{"compound": "the reaction cyclo[CCH2CH2CHCHCH2CHCH]* → cyclo[CCH2CH2CHCCH2CHCH]* + H* on Rh(100)", "method": "r²SCAN+rVV10//rev-vdW-DF2", "remark": "not checked against measurements", "energy of reaction with all species adsorbed separately [eV]": -0.29}